First-principles data

With r2SCAN+rVV10, we obtain for the reaction C4H10O3P* + H2 → BuPO3H2 + H* at a full inhibitor layer of butylphosphonic acid (bound by BuPO3H2 + OH* → PC4H10O3* + H2O; 0.7 per nm²) on model SiOCH: methylated a-SiO2, 2.8 Si-CH3 nm⁻², 1.4 OH nm⁻² (simulation cell cross-section 1.45 nm²) (remark: one patch of a glass that a learned potential made; the slab may have a lower form) a H–O separation at the saddle point for the bond that forms of 1.32 Å, a H–Si separation at the saddle point for the bond that forms of 1.75 Å, a transition-state distance of the cleaved H-H bond of 0.92 Å, a d_TS(O–Si) of the bond cleaved in the reaction of 1.74 Å, a lower bound on the saddle-point imaginary frequency of 665 cm⁻¹ and a zero-point energy correction to the transition-state energy relative to the separated reactants of 0.13 eV.

Calculations on the reaction OH* + BuCCH → C6H9* + H2O (BuCCH = 1-hexyne) on non-crystalline HfO2 with 6.7 surface OH groups per square nanometer (simulation cell cross-section 1.19 nm²) with r2SCAN+rVV10 (remark: one patch of a glass that a learned potential made) yield a H–O separation at the saddle point for the bond that forms of 1.20 Å, a Hf–C separation at the saddle point for the bond that forms of 2.47 Å, a d_TS(C–H) of the bond cleaved in the reaction of 1.38 Å, a d_TS(Hf–O) of the bond cleaved in the reaction of 2.31 Å, a lower bound on the saddle-point imaginary frequency of 819 cm⁻¹ and a zero-point energy correction to the transition-state energy relative to the separated reactants of -0.07 eV.